Simulation summary

When the encounter complex in the gas-phase silyl-transfer reaction between ScCl3 and SiH4 yielding Sc(SiH3)Cl2 and HCl (2S+1 = 1) is calculated with ωB97M-V//ωB97X-D3(BJ) (remark: not checked against measurements), the enthalpy at 298 K relative to the separated reactants is -38.7 kJ/mol.
We ran r²SCAN ΔSCF on r²SCAN+rVV10 geometries on a Cl atom (in Cl3Ti; bonded to Ti) of reacted TiCl4 (split into Cl3Ti (on O and Ru) and Cl (on Ru)) on Ru(0001) surface with a 1/4 ML p(2×2) oxygen adlayer in hcp hollow sites (surface coverage 0.99 nm⁻²) (remark: not checked against measurements; other products may be lower) and found that its core-level Cl 2p3/2 binding-energy shift (relative to Cl bonded to Ti in gaseous TiCl4, after adding the adsorbate-free surface's work function) is -2.71 eV, its initial-state part of the Cl 2p3/2 shift (relative to Cl bonded to Ti in gaseous TiCl4, after adding the adsorbate-free surface's work function) is -0.78 eV and its final-state (screening) part of the Cl 2p3/2 shift (relative to Cl bonded to Ti in gaseous TiCl4, after adding the adsorbate-free surface's work function) is -1.93 eV.
When a Ga atom (bonded to 5 O; 3.34 Å from the defect) at an O vacancy holding one H (charge +1; as H on metal; the missing O was bonded to 3 In and 1 Zn; nearest metals In at 2.1 Å, In at 2.3 Å, In at 2.4 Å, Zn at 2.4 Å and Zn at 3.0 Å) in a-InGaZnO4 is calculated with r²SCAN (remark: not checked against measurements; a learned potential made the glass; without the cell's charged background, about 0.2 eV higher per unit of positive charge; with the core hole its sign may differ), the initial-state Ga 1s binding-energy shift (relative to its element's mean in the defect-free film) is 0.47 eV and the initial-state Ga 1s binding-energy shift (relative to the same atom without the defect) is 0.18 eV.
When single zinc adatom on suspended monolayer SnS2 (1T polytype) without defects is calculated with r²SCAN+rVV10 (remark: this method missed its lab check; may not be converged), the energy relative to the free atom (at the transition state for passing through) is 2.42 eV and the energy relative to bulk Zn (at the transition state for passing through) is 4.10 eV.